{"formula": "Sc4Ir7Si6", "sg": "Im-3m", "xc": "DFT (PBEsol)", "average linear CTE at 300 K from full quasi-harmonic PBEsol calculations [10⁻⁶/K]": 8.0, "degree of compensation of positive thermal expansion by NTE modes at T = 300 K, calculated with PBEsol [%]": 0.0}
{"formula": "NaLi2Br3", "sg": "P-3m1", "xc": "PBEsol, fully quasi-harmonic", "average linear CTE at 300 K from full quasi-harmonic PBEsol calculations [10⁻⁶/K]": 77.4}
{"formula": "CsCl-type LaMg", "xc": "PBEsol, fully quasi-harmonic", "average linear CTE at 300 K from full quasi-harmonic PBEsol calculations [10⁻⁶/K]": 13.7}
{"formula": "Th2Mo2C3", "sg": "C2/m", "xc": "DFT (PBEsol)", "average linear CTE at 300 K from full quasi-harmonic PBEsol calculations [10⁻⁶/K]": 4.7, "degree of compensation of positive thermal expansion by NTE modes at T = 300 K, calculated with PBEsol [%]": 0.0, "PBEsol magnitude of the thermal pressure coefficient αK_T at T = 300 K [MPa/K]": 2.34}
{"formula": "LaTcPO", "sg": "P4/nmm", "xc": "PBEsol, fully quasi-harmonic", "average linear CTE at 300 K from full quasi-harmonic PBEsol calculations [10⁻⁶/K]": 6.7}
{"formula": "PmInTe2", "sg": "R-3m", "xc": "PBEsol, fully quasi-harmonic", "average linear CTE at 300 K from full quasi-harmonic PBEsol calculations [10⁻⁶/K]": 22.6}
{"formula": "Y2ZrTc", "sg": "Pnma", "xc": "DFT (PBEsol)", "average linear CTE at 300 K from full quasi-harmonic PBEsol calculations [10⁻⁶/K]": 7.4, "degree of compensation of positive thermal expansion by NTE modes at T = 300 K, calculated with PBEsol [%]": 0.0}
{"formula": "beta-LiPb", "xc": "DFT (PBEsol)", "average linear CTE at 300 K from full quasi-harmonic PBEsol calculations [10⁻⁶/K]": 34.0, "degree of compensation of positive thermal expansion by NTE modes at T = 300 K, calculated with PBEsol [%]": 0.0, "PBEsol product Bα_L² of the 0 K bulk modulus and the squared mean linear expansivity at 300 K [J/(m³ K²)]": 28.5}
{"formula": "TaSb", "sg": "P-6m2", "xc": "PBEsol, fully quasi-harmonic", "average linear CTE at 300 K from full quasi-harmonic PBEsol calculations [10⁻⁶/K]": 6.9}
{"formula": "Ga3Al2SiSb4", "sg": "C2", "xc": "DFT (PBEsol)", "average linear CTE at 300 K from full quasi-harmonic PBEsol calculations [10⁻⁶/K]": 5.2, "degree of compensation of positive thermal expansion by NTE modes at T = 300 K, calculated with PBEsol [%]": 36}
{"formula": "ScCoC2", "sg": "Amm2", "xc": "DFT (PBEsol)", "average linear CTE at 300 K from full quasi-harmonic PBEsol calculations [10⁻⁶/K]": 7.7, "degree of cancellation of the positive part of the thermal expansion by negative-γ phonon modes at 300 K with the PBEsol functional [%]": 7}
{"formula": "La3Th5P8", "sg": "R-3m", "xc": "DFT (PBEsol)", "average linear CTE at 300 K from full quasi-harmonic PBEsol calculations [10⁻⁶/K]": 7.5, "degree of compensation of positive thermal expansion by NTE modes at T = 300 K, calculated with PBEsol [%]": 0.0}